DFT results

Crystal	Space group	System	Functional	Result
post-perovskite magnesium metagermanate	Cmcm	(001) in-plane biaxial strain of +0.5%	DFT (PBEsol)	strain energy per atom 0.518 meV/atom; average in-plane normal stress (+ tensile, − compressive) 2.072 GPa
Al8Cu3Ru	C222	-	DFT (r2SCAN)	atomic volume 14.7 Å³ per atom